Al2NP (R3m) (pressurized to 7.5 GPa) was studied in r²SCAN0, where its volume per atom equals 14 Å3/atom.

Ga2Te3 (I4_1md) (+1.5% (001) biaxial strain) was studied in r²SCAN, where its cell parameter a equals 7.863 angstrom, its cell length c equals 11.83 angstrom, its density ρ equals 4.742 g/cm^3, its average nearest-neighbor distance ⟨d_NN⟩ equals 2.612 angstrom, its shortest bond length from Te to its first coordination sphere equals 2.597 angstrom and its longest Te–neighbour distance in the first coordination sphere equals 2.696 angstrom. In experiments on unstrained Ga2Te3 (α, F-43m), the density is 5.57 g/cm³ (300 K).